DFT results

Task: estimate the PBE0-D3(BJ)//ωB97X-D3(BJ) result for the gas-phase ion-pair formation e⁻ + SnH2(thf) → SnH(thf)⁺ + H⁻ + e⁻ (thf: tetrahydrofuran) (remark: not checked against measurements).
Answer: reaction threshold energy from thermochemistry at 0 K 7.83 eV

Q: What does scalar-relativistic r2SCAN give for an isolated pair of neutral Sc and Cr atoms (lowest electronic state found, the interaction energy over the bare nuclei's repulsion) (remark: not checked against measurements)?
A: The interatomic screening function at 0.2 Å separation is 0.263, the interatomic screening function at 0.25 Å separation is 0.205, the interatomic screening function at 0.3 Å separation is 0.160, the interatomic screening function at 0.35 Å separation is 0.125, the interatomic screening function at 0.4 Å separation is 0.0990 and the interatomic screening function at 0.45 Å separation is 0.0805.

Task: estimate the r2SCAN+rVV10 result for PH3 on α-cristobalite SiO2 (101) with 4.9 F per square nanometre (coverage 0.61 per nm², intact).
Answer: adsorbate net charge from Bader analysis 0.03 e and adsorbate-induced shift of the vacuum level -0.17 eV

Task: estimate the DFT (r2SCAN) result for an O atom (bonded to 2 In and 1 Ga; 3.71 Å from the defect) at interstitial H (charge -1; as a hydroxyl; nearest metals Ga at 2.4 Å, Zn at 2.7 Å, In at 2.7 Å, In at 2.9 Å and Ga at 2.9 Å) in low-density amorphous InGaZnO4 (4.75 g/cm³) (remark: such values missed their lab check; a learned potential made the glass; it may ionize in a larger cell; metals trap two of the electrons, and in HSE06 such forms are almost never as stable as charge +1).
Answer: ¹⁷O quadrupole coupling constant (C_Q) 4.43 MHz and η (EFG) 0.83

Task: estimate the r2SCAN on HSE06 geometries result for Pd on Si's site in diamond cubic Si (Fd-3m) (charge -1, spin 1/2, about C1 symmetry, nucleus: Si with 3 Si at 2.34 to 2.37 Å and 1 Pd at 2.35 Å, 2.35 Å from the atom with the most spin) (remark: not the lowest state that a search found; the ground state is unsure).
Answer: Voronoi spin population of the atom 0.175 electrons

Q: What does DD-PBE0 on HSE06 geometries give for a Ge vacancy (V_Ge) in rutile GeO2 (P4_2/mnm) (charge -3, spin 1/2, about C1 symmetry, nucleus: Ge with 6 O at 1.74 to 1.97 Å, 1.91 Å from the atom with the most spin)?
A: The C_Q(⁷³Ge) is 36.5 MHz and the Voronoi spin population of the atom is -0.008 electrons.

Q: What does PBE0-D4//rev-vdW-DF2 give for solid Ta(acac)(OMe)4 (molecular crystal, space group Pbca, 8 formula units per primitive cell) (remark: the same calculation in rev-vdW-DF2 missed its lab check on differences between like compounds)?
A: The E_sub (no ZPE or thermal corrections) is 108.8 kJ/mol, the enthalpy of sublimation at 298 K, estimated as the static sublimation energy minus 2RT is 103.9 kJ/mol and the dispersion component (D4) of the static energy of sublimation is 104.4 kJ/mol.

Q: What does optB88-vdW//r2SCAN+rVV10 give for the reaction Ru(chd)(CO)2* + H2 → Ru(chd)(CO)(H2)* + CO (with the co-reactant's H-H bond parted) on amorphous Si3N4 with 4.3 NH2 and 4.3 NH per nm², carrying the product of Ru(chd)(CO)3 → Ru(chd)(CO)2* + CO (1.16 nm² cell) (remark: not checked against measurements; a lower path may exist; its edge-sharing tetrahedra may be unusually reactive; one patch of a glass that a learned potential made; the slab has a lower form)?
A: The activation barrier from the adsorbed state is 1.83 eV and the apparent activation energy relative to the separated reactants is 1.62 eV.

Task: estimate the transition-state theory with Eckart tunneling on r2SCAN-D4//ωB97X-D3(BJ) result for the gas-phase ligand exchange Rh(acac)(cod) + SiH2Cl2 → Rh(cod)Cl + SiH2ClOC(CH3)(CHC(CH3)(O)) (acac: acetylacetonate, cod: 1,5-cyclooctadiene) (remark: not checked against measurements).
Answer: log10 k_HPL at 100 °C (k in cm³/molecule/s) -23.6, log10 k_HPL at 200 °C (k in cm³/molecule/s) -21.9, log10 k_HPL at 300 °C (k in cm³/molecule/s) -20.8 and log10 k_HPL at 400 °C (k in cm³/molecule/s) -20.0

Task: estimate the RPBE//r2SCAN+rVV10 result for the reaction HfBr3* + F* + SiBr4(g) → HfBr4* + SiFBr3(g) at a top Hf atom (originally bonded to already come out onto the surface, 6.3 Å from its site, and has 6 F) on fluorinated monoclinic HfO2(-111) surface at a F coverage of 18.3 nm⁻² (in a rebuilt form of the surface, 1.31 nm² cell) (remark: not checked against measurements; a state may be metastable; the surface has many rebuilt forms, and lower ones may exist; the surface is metastable, as it has a lower form).
Answer: reaction energy of the ligand's uptake 0.22 eV

Q: What does r2SCAN-D4//ωB97X-D3(BJ) give for gaseous BCl3(NCMe) (name: (acetonitrile)trichloroboron) (remark: not checked against measurements)?
A: The vertical IE is 9.46 eV, the adiabatic ionization energy (AIE) is 9.31 eV, the EA_adiab is 1.46 eV and the VDE of the anion is 3.11 eV.

Task: estimate the DFT (LDA) result for AA-stacked bilayer MoSe2 (parallel, AbA AbA) (under a vertical pressure of 8 GPa, sites lettered from the bottom, anions in capitals) (remark: not checked against measurements).
Answer: relative enthalpy ΔH with respect to AbA BcB stacking 374.39 meV per unit cell and perpendicular distance between facing atomic planes of neighbouring layers 3.211 Å

Task: estimate the DFT (r2SCAN) result for interstitial hydrogen close to the interface between Al2O3 and GaN(0001) (3.7 Å into the amorphous Al2O3 from interface 1, the Ga face, (0001), of GaN against Al2O3, bonded to 1 O at charge +1, bonded to 2 Al at charge -1, Fermi level at the VBM of GaN, against H2 molecules) (remark: one site in one model; its depth differs with its charge; not checked against measurements).
Answer: E^f (q = +1) -1.56 eV

Q: What does r2SCAN + T-matrix and Boltzmann transport give for substitutional Co on the Ga site (Co_Ga) in β-Ga2O3 (C2/m) (octahedral Ga site, neutral, 1e20 defects/cm³) (remark: this method missed its lab check; the longest shear waves are probably too slow)?
A: The mean phonon-defect scattering rate at 1 THz (mass perturbation only) is 0.0019 ns⁻¹.

Task: estimate the PBEsol on HSE06 geometries result for an O vacancy (charge 0; 1.5 Å into the monoclinic HfO2 from the interface; nearest its centre are Hf at 2.0 Å, Hf at 2.1 Å and Hf at 2.3 Å) in a stack of monoclinic HfO2(001) on amorphous SiO2 (remark: atoms' shifts narrowly missed their lab check; one small model of the interface).
Answer: defect-induced initial-state ΔE_B(Hf 4f) for one atom at a distance of 2.0 Å from the defect center 0.14 eV, defect-induced initial-state ΔE_B(Hf 4f) for one atom at a distance of 2.1 Å from the defect center -0.04 eV, defect-induced initial-state ΔE_B(Hf 4f) for one atom at a distance of 2.3 Å from the defect center -0.26 eV, defect-induced initial-state ΔE_B(O 1s) for one atom at a distance of 2.5 Å from the defect center 0.16 eV, defect-induced initial-state ΔE_B(O 1s) for one atom at a distance of 2.6 Å from the defect center 0.06 eV and defect-induced initial-state ΔE_B(O 1s) for one atom at a distance of 2.7 Å from the defect center 0.11 eV

Task: estimate the LAK on r2SCAN geometries result for an O atom (bonded to 1 In and 2 Ga; 2.72 Å from the defect) at an O vacancy (charge 0; the missing O was bonded to 3 Ga; nearest metals Ga at 1.4 Å, Ga at 1.5 Å, Ga at 2.3 Å, Ga at 2.7 Å and Ga at 3.4 Å) in amorphous indium gallium oxide with an atomic In:Ga ratio of 1:5 (remark: such values missed their lab check; a learned potential made the glass; includes a lasting rearrangement of the glass).
Answer: ¹⁷O quadrupole coupling constant (C_Q) -5.66 MHz